Computed values

At the RPBE level, C at the asymmetric 70° grain boundary (10 -6 -4 1)/(8 -6 -2 -9) in hcp Ru (lowest arrangement found, 1.99 solute atoms per nm²) (remark: not checked against measurements; the solute changed the boundary's structure; a lower structure may exist) shows a segregation energy from its most stable site in bulk Ru (negative if bound) (mean per solute atom) of -1.38 eV. At the transition-state theory on optB88-vdW//r2SCAN+rVV10 level, the reaction O-[C6H11]* + MoO2Cl2 → O-MoO2Cl* + [C6H11]Cl at a full inhibitor layer of 3-hexyne (bound by hexyne + H* → C6H11*; 2.7 per nm²), less one molecule per cell, on amorphous MoO3 with 4.1 OH per nm² (a model of molybdenum's native oxide) (1.46 nm² cell, gas at 10 Pa) (remark: not checked against measurements; an unconfirmed saddle; one patch of a glass that a learned potential made; with estimated vibrations) shows a log10 of the rate constant of the reaction from the adsorbed state in s⁻¹ (400 °C) of -2.7. According to DFT (PBEsol), the Ru$_{\mathrm{Al}}$ defect in RhAl [Pm$\bar{3}$m] (remark: it's magnetic in only some functionals) has a local magnetic moment of the Ru defect atom along the cell's of 0.00 μB. At the r2SCAN meta-GGA level, a Ga atom (bonded to 4 O at 1.86 to 1.90 Å) in a-InGaZnO (In:Ga:Zn = 1:3:2) (quenched, defect-free, sample ID 2) (remark: such values missed their lab check; a learned potential made the glass) shows a quadrupole coupling C_Q of ⁷¹Ga of -16.9 MHz and a field-gradient asymmetry η of 0.67. According to r2SCAN+rVV10, single Sb atom on freestanding 1T-ZrS$_{2}$ monolayer with one S vacancy in the top S layer (remark: not checked against measurements; may not be converged) has a barrier to pass through the sheet from where it lands (from above) of 3.86 eV and a barrier to pass through the sheet from where it lands (from below) of 1.67 eV. At the r2SCAN meta-GGA level, interstitial H in amorphous In-Ga-Zn-O with an In:Ga:Zn atomic ratio of 3:1:1 (O-In1Ga2 sites, averaged) (remark: a learned potential made the glass; not checked against measurements) shows an energy relative to the average O site (charge +1) of -0.07 eV. According to r2SCAN ΔSCF, the F$_{\mathrm{i}}$ defect in GaN (charge -1, atom: F with 6 Ga at 1.98 to 2.56 Å and 6 N at 2.31 to 2.43 Å, part of the defect) (remark: such values missed their lab check, which had only other elements) has a core-level F 1s binding-energy shift (relative to F on N's site at charge +2) of -3.53 eV, an initial-state part of the F 1s shift (relative to F on N's site at charge +2) of -4.13 eV and a final-state (screening) part of the F 1s shift (relative to F on N's site at charge +2) of 0.60 eV. According to LAK on r2SCAN geometries, a Zn atom (bonded to 4 O; 3.94 Å from the defect) at interstitial H (charge -1; as H on metal; nearest metals Zn at 1.6 Å, Zn at 1.7 Å, Zn at 2.2 Å, Zn at 2.8 Å and Zn at 3.2 Å) in amorphous Ga-Zn mixed oxide with a molar Ga-to-Zn ratio of 1:5 (remark: such values missed their lab check; a learned potential made the glass; usually not the lowest form at this charge; includes a lasting rearrangement of the glass) has a quadrupole coupling C_Q of ⁶⁷Zn of 13.8 MHz. At the transition-state theory with Eckart tunneling on r2SCAN-D4//ωB97X-D3(BJ) level, the insertion TiI4(g) + SiF2(g) → Ti(SiF2I)I3(g) (remark: the same calculation in ωB97M-V missed its lab check on rates; overstated, as the saddle lies below the reactants; may be far slower at low pressure) shows a log10 of the rate constant in cm³ molecule⁻¹ s⁻¹ (100 °C, high-pressure limit) of -12.9, a log10 of the rate constant in cm³ molecule⁻¹ s⁻¹ (200 °C, high-pressure limit) of -13.1, a log10 of the rate constant in cm³ molecule⁻¹ s⁻¹ (300 °C, high-pressure limit) of -13.2 and a log10 of the rate constant in cm³ molecule⁻¹ s⁻¹ (400 °C, high-pressure limit) of -13.3. At the rev-vdW-DF2 level, the surface dissociation step CH$_{3}$OH* + * → CH$_{3}$O* + H* on Co/Si-terminated CoSi$_{2}$(110) (remark: this method missed its lab check) shows an activation barrier from the adsorbed reactant of 0.45 eV and an energy of the transition state relative to the gas-phase reactant of -0.22 eV. According to PBEsol on HSE06 geometries, the As$_{\mathrm{Si}}$–P$_{\mathrm{Si}}$ pair in α-quartz SiO$_{2}$ (charge +1, spin 1/2, about C1 symmetry, nucleus: As with 4 O at 1.72 to 2.01 Å, part of the defect and with the most spin) (remark: this charge is never the stable one; the isotropic part lacks core polarization; in a test radical the isotropic part was over 25% off the all-electron value) has an isotropic ⁷⁵As hyperfine coupling a of 4277 MHz and an axial ⁷⁵As hyperfine coupling b (A∥ = a + 2b) of 74.1 MHz. At the r2SCAN meta-GGA level, shear displacement of 1/2[1$\bar{1}$0] across the (111) slip plane in BN [F$\bar{4}$3m] (shuffle plane, 3% compression along the slip-plane normal, work done against that constant stress included) (remark: not checked against measurements) shows a unstable stacking fault energy (also relaxed sideways) of 7680 mJ/m² and a fraction of the slip at the energy's maximum (also relaxed sideways) of 0.5. According to DD-PBE0, Cl_O in a-InGaZnO$_{4}$ (where the host O had one 1.82 Å bond to Ga and two bonds to In of 2.10 and 2.11 Å) (remark: a learned potential made the glass; not checked against measurements; one site in one model) has a transition level below conduction band (+1/-1) of -0.39 eV. At the r2SCAN (VASP) level, Mg_In at the ISF on the (111) plane in InSb [F$\bar{4}$3m] (charge state -1) shows a Bader charge of Mg (on the site nearest the fault plane) of 1.5 e, a shortest Mg-Sb distance (on the site nearest the fault plane) of 2.802 Å, a displacement of Mg off its site (on the site nearest the fault plane) of 0.01 Å, a Bader charge of Mg (far from the fault) of 1.5 e, a shortest Mg-Sb distance (far from the fault) of 2.797 Å and a displacement of Mg off its site (far from the fault) of 0.01 Å. At the rev-vdW-DF2 level, a C$_{2}$H$_{4}$ surface species on tetragonal MoSi$_{2}$(110) with Mo and Si in the outermost layer shows a zero-point energy change on adsorption of 0.01 eV, a net Bader charge on the adsorbate of -1.30 e, a work function change on adsorption (one adsorbate per 1.25 nm²) of -0.29 eV and a highest harmonic wavenumber of the adsorbate of 2924 cm-1. According to HISS, the Mn$_{\mathrm{Si}}$ defect in Si (spin state with total moment 3 μB for defect charge 0 and 4 μB for defect charge -1) (remark: may be a broken-symmetry spin state; this method missed its lab check) has a transition level above valence band (0/-1) of 0.76 eV and a transition level below conduction band (0/-1) of 0.66 eV. Experiment gives Si (Fd-3m) a defect level below the conduction band of 0.43 eV (for Mn, acceptor, 0/-, substitutional) and a defect level below the conduction band of 0.43 eV (for Mn, acceptor, substitutional Mn). At the transition-state theory on rev-vdW-DF2//r2SCAN+rVV10 level, tetrakis(dimethylamido)hafnium adsorbed on a full inhibitor layer of N,N-dimethylaniline (bound by PhNMe2 → C8H10N* + ½ H2; 2.0 per nm²) on pristine W(110) (cell footprint 1.48 nm², gas pressure set to 10 Pa) (remark: not checked against measurements; with estimated vibrations) shows a log10 of the equilibrium fractional coverage by the intact molecule, ignoring reactions (250 °C) of -8.8. According to HSE06 hybrid DFT, the Ag$_{\mathrm{i}}$ defect in beta-Si$_{3}$N$_{4}$ (spin state with total moment 0 μB for defect charge -1 and 1 μB for defect charge -2) (remark: one charge is never the lowest (negative U); from an extrapolated curve; such values missed their lab check) has a relaxation energy (charge -2, from the geometry of charge -1) of 2.43 eV and a Huang Rhys factor (charge -2, from the geometry of charge -1) of 51. At the DFT (PBEsol) level, Ca$_{2}$Pd$_{2}$Ge [Fdd2] (after r2SCAN structural relaxation, unit cell with c < a < b) shows a ballistic conductance per area (across the (111) plane) of 0.135 ×10¹⁵ S/m². According to r2SCAN meta-GGA, the 11 non-hydroxyl O atoms (those within 4 Å of the defect) at interstitial H (charge -1; as a hydroxyl; nearest metals Zn at 2.5 Å, Zn at 2.5 Å, In at 2.6 Å, In at 2.9 Å and In at 3.0 Å) in a-InGaZnO (In:Ga:Zn = 4:2:3) (remark: not checked against measurements; a learned potential made the glass; it may ionize in a larger cell; metals trap two of the electrons, and in HSE06 such forms are almost never as stable as charge +1; without the cell's charged background, about 0.2 eV higher per unit of positive charge) has a mean initial-state O 1s binding-energy shift (relative to the same atoms without the defect) of -0.07 eV. At the r2SCAN meta-GGA level, an O atom (bonded to 3 In; 2.07 Å from the defect) at interstitial H (charge +1; as a hydroxyl; nearest metals Zn at 2.3 Å, Zn at 2.5 Å, In at 2.7 Å, Zn at 2.7 Å and In at 2.9 Å) in amorphous In-Zn mixed oxide with a molar In-to-Zn ratio of 1:1 (remark: such values missed their lab check; a learned potential made the glass; includes a lasting rearrangement of the glass) shows a quadrupole coupling C_Q of ¹⁷O of 5.13 MHz and a field-gradient asymmetry η of 0.23. According to PBEsol ΔSCF on HSE06 geometries, an O atom (bonded to 2 Zr at 1.93 to 1.95 Å with an angle of 155°; 0.7 Å into the monoclinic ZrO2 from the interface) in a stack of (001)-oriented monoclinic ZrO$_{2}$ on amorphous SiO$_{2}$ (remark: atoms' shifts narrowly missed their lab check; one small model of the interface) has a core-level O 1s binding-energy shift (relative to the mean line inside the monoclinic ZrO2) of -0.45 eV, an initial-state part of the O 1s shift (relative to the mean line inside the monoclinic ZrO2) of -0.53 eV and a final-state (screening) part of the O 1s shift (relative to the mean line inside the monoclinic ZrO2) of 0.08 eV. According to DFT (PBEsol), Ir_3 on hydroxylated α-Al$_{2}$O$_{3}$(0001) (15.3 bridging OH nm⁻²) (minimum-energy configuration found, non-reacted with the surface) (remark: the same calculation in r2SCAN+rVV10 missed its lab check) has a binding energy per atom against isolated adatoms (positive if bound) of 2.44 eV, an energy to detach one atom as an isolated adatom of 3.67 eV, an energy per atom relative to the bulk metal of 4.19 eV and a binding energy per atom against free atoms (positive if bound) of 4.18 eV. According to DFT-LDA, antipolar Pbca-ZrO$_{2}$ with 3.12% of the host cations replaced by magnesium and 1.56% of the oxygen sites left vacant to compensate (epitaxially strained to the (111) plane of the polar phase at +3% biaxial strain, in its own lowest-energy orientation, single Zr$_{31}$MgO$_{63}$ SQS) (remark: not checked against measurements) has a shortest edge of the pseudocubic cell of 5.064 Å, a middle edge of the pseudocubic cell of 5.091 Å and a longest edge of the pseudocubic cell of 5.275 Å. According to RPBE, F segregated at the Σ7 (321)[$\bar{1}$11] symmetric tilt grain boundary in fcc Rh (solute concentration at the boundary of 1 atom/0.81 nm²) (remark: the same calculation in r2SCAN missed its lab check) has a segregation energy from a substitutional site in bulk Rh (negative if bound) (most stable site) of -1.29 eV. At the DFT-LDA level, wurtzite-structure GaN containing 12.5 at.% zinc and 4.17 at.% tungsten relative to total cations (relaxed lattice parameters and positions (zero stress), one Ga$_{40}$Zn$_{6}$W$_{2}$N$_{48}$ SQS, no configurational averaging) (remark: not checked against measurements) shows an electromechanical coupling kt² of 1.8 %. At the PBEsol on HSE06 geometries level, Cu on Ga's site in β-Ga2O3 [C2/m] (charge 0, spin 1, on the Ga site with 6 O at a mean 2.00 Å, about Cs symmetry, nucleus: Cu with 6 O at 1.94 to 2.05 Å, part of the defect and with the most spin) shows a net spin on the atom (in its Voronoi cell) of 0.938 electrons. According to BEEF-vdW on rescaled rev-vdW-DF2 geometries, Ru/Si-terminated RuSi(110) (CsCl structure) with one Si atom at a depth of 4.2 Å replaced by Cu (remark: the same calculation in rev-vdW-DF2 missed its lab check on pure metals) has a substitution energy (Cu taken from solid Cu, Si returned to solid Si) of 1.34 eV. According to rev-vdW-DF2, the reaction BHCl2* → BCl2* + H* on Mo(321) (remark: this method missed its lab check; a reactant or product has no intact minimum) has an activation barrier from the adsorbed reactant of 0.59 eV and an energy of the transition state relative to the gas-phase reactant of -1.92 eV. At the HSE06 hybrid DFT level, one added water molecule (whole or as two hydroxyls) in amorphous Ga-Zn oxide (Ga:Zn = 1:2) (at a site beside a void where it rests at charge 0 as two hydroxyls, with O bonded to Ga at 1.90 Å, Zn at 2.02 Å, Zn at 2.43 Å, and O bonded to Zn at 1.96 Å, Zn at 1.97 Å, Fermi level at the conduction band minimum, against water vapour) (remark: a learned potential made the glass; not checked against measurements, and a related check on crystals missed; without dispersion; one site in one model) shows a formation energy (charge 0) of -0.52 eV. According to HSE06 ΔSCF on r2SCAN geometries, an In atom (neighbours O at 2.13, 2.13, 2.18, 2.22, 2.23 and 2.29 Å; nearest metal Ga at 3.10 Å) in a-InGaZnO (In:Ga:Zn = 10:1:1) (quenched, defect-free, sample ID 2) (remark: not checked against measurements; a learned potential made the glass) has a core-level In 3d binding-energy shift (relative to its element's mean in the defect-free film) of 0.15 eV. According to RPBE on rescaled r2SCAN geometries, an isolated 2.97 nm thick (101) slab of WSi$_{2}$ [I4/mmm] (30 atomic layers thick, Si surface and W subsurface layers on each side, 0.99 Å apart before relaxation) has a density of states at the Fermi level of 0.273 states/(eV atom).